First-principles data

Formula, Symmetry, Theory, Result
intermetallic Ta₃W₄Mo, P4/mmm, r2SCAN, minimum W–Mo interatomic distance 2.75 Å; minimum Ta–W interatomic distance 2.78 Å
scandium titanium tungsten carbide (ScTiW₂C₃), Cm, r2SCAN, minimum W–C interatomic distance 2.05 Å; minimum Ti–C interatomic distance 2.12 Å; minimum Sc–C interatomic distance 2.24 Å
PdRh2Te4, C2/m, r2SCAN, minimum Rh–Te interatomic distance 2.63 Å; minimum Pd–Te interatomic distance 2.79 Å
K2Cu2Cl5, Ima2, r2SCAN+U+rVV10, minimum Cu–Cl interatomic distance 2.25 Å; minimum K–Cl interatomic distance 3.01 Å
intermetallic Cu₃Au₂Al₂, C2/m, r2SCAN, minimum Cu–Al interatomic distance 2.56 Å; closest Cu–Cu contact distance 2.56 Å; minimum Au–Al interatomic distance 2.62 Å
C9H16O5Si2, C2/c, r2SCAN+rVV10, minimum H–C interatomic distance 1.08 Å; minimum C–O interatomic distance 1.44 Å; closest C–C contact distance 1.50 Å; minimum Si–O interatomic distance 1.63 Å
intermetallic Sc₆CoRu₅, Immm, r2SCAN, minimum Sc–Ru interatomic distance 2.74 Å; minimum Sc–Co interatomic distance 2.77 Å
SmH2Br, R-3m, r2SCAN+rVV10, minimum Sm–H interatomic distance 2.23 Å; minimum Sm–Br interatomic distance 2.96 Å
intermetallic Sr₂Zn₂Ga, C2/c, r2SCAN, minimum Zn–Ga interatomic distance 2.69 Å; minimum Sr–Zn interatomic distance 3.20 Å
intermetallic LuV₆Sn₆, P6/mmm, r2SCAN, closest V–V contact distance 2.73 Å; minimum V–Sn interatomic distance 2.77 Å; minimum Lu–Sn interatomic distance 3.01 Å
Sc5BS4, I4/m, r2SCAN, minimum Sc–B interatomic distance 2.37 Å; minimum Sc–S interatomic distance 2.59 Å
CsTl2AcCl6, R3, r2SCAN+rVV10, minimum Ac–Cl interatomic distance 2.88 Å; minimum Tl–Cl interatomic distance 3.12 Å; minimum Cs–Cl interatomic distance 3.35 Å